Formula, Symmetry, Method, Volume [Å³ per atom]
BiV₅O₁₀, C2/m, r2SCAN+U, 11
V₅Fe₆Al, Immm, r2SCAN, 13
MgNiCu2, P4/mmm, r2SCAN, 12
RhGeTe, P2₁/c, r2SCAN, 20
Ba₂CdBiSb, Cmc2₁, r2SCAN+rVV10, 39
Nb₂MoGa₂, P4/mbm, r2SCAN, 16
CaMgSn₅, Cmmm, r2SCAN, 28
Sr₃Cr₂MoO₉, P-3m1, r2SCAN+U, 12
Gd₂(C₃H₂O₆)₃·6H₂O, R32, r2SCAN+rVV10, 10
LaMgCo₂, Amm2, r2SCAN, 20
Tl₃Ca₂CeS₆, C2/m, r2SCAN+rVV10, 26
Mg₂Ir₅AlP₂, P4/mbm, r2SCAN, 15
Y₂Mn₃Al, R-3m, r2SCAN, 20
SrInSi, C2/m, r2SCAN, 26
Ti₄AuInC₂, P-6m2, r2SCAN, 14
TmAlB4, Pbam, r2SCAN, 10